Simulation summary

Crystal	Symmetry	Case	Method	Result
rhombohedral LuCuZnSe3	R3m, No. 160	-	r2SCAN meta-GGA	ionisation energy of a hydrogen-like donor 73.2 meV; effective Bohr radius of a hydrogenic donor 7.4 angstrom; total (electronic + ionic) dielectric constant ε0 for screening of a point charge 13.1
trigonal Rb2Hf6Ti9C12O6	P-31m, No. 162	-	r2SCAN meta-GGA	crystallographic density Dx 7.32 g/cm3; cohesive energy 7.07 eV per atom; density of states at the Fermi level 0.089 per eV per atom
Ca8In2O11	P-1	-	r2SCAN meta-GGA	bulk modulus B0 112 GPa
orthorhombic MnNiSn	Cmcm, No. 63	(0 0 1) surface plane	r2SCAN meta-GGA	E_surf 1.1 J m⁻²
monoclinic CuZnAl2GeSi2BN8	P2, No. 3	point defect Fe_Al	the study of a defect (r2SCAN, against HSE06's band edges)	defect formation energy (DFE) with EF at the center of the band gap, under defect-favoring growth conditions 0.29 eV
rhombohedral In7Te10	R32, No. 155	-	HSE06+D3	net magnetic moment μ 0.0 μ_B/atom
cubic Mo3Ru	Pm-3n, No. 223	(3 1 0) surface plane	r2SCAN meta-GGA	work function 4.4 eV
triclinic Mg2Hf5O12	P1, No. 1	start: r²SCAN	GW (G0W0 from r2SCAN)	computed band gap 6.8 eV
monoclinic Li2CdSiSe4	P21, No. 4	-	r2SCAN+rVV10	average volume per atom 24 A^3/atom
tetragonal Co5Ni4	I4/mmm, No. 139	-	r2SCAN meta-GGA	formation energy from the elements 0.0 eV per atom
rhombohedral magnesium hexafluorozirconate	R-3, No. 148	-	r2SCAN meta-GGA	net magnetic moment μ 0.0 μ_B/atom
AcNbO4	P2/c	-	the RPA on formation and cohesion (on r2SCAN's orbitals)	RPA energy of formation ΔEf -3.26 eV per atom; cohesive energy in the random-phase approximation 6.71 eV per atom
rhombohedral barium cyanamide	R3c, No. 161	(41-50) surface plane	r2SCAN meta-GGA	E_surf 0.3 J m⁻²
monoclinic Ca2MoTc2O12	C2/c, No. 15	-	r2SCAN meta-GGA	crystallographic density Dx 3.87 g/cm3; E_compound − E_competing phases 26 meV per atom; cohesive energy 5.52 eV per atom
cubic Laves phase ScAl2	-	(3 3 1) surface plane	r2SCAN meta-GGA	E_surf 1.6 J m⁻²
trigonal Ti7S13	P321, No. 150	-	r2SCAN+rVV10	formation energy from the elements -1.5 eV per atom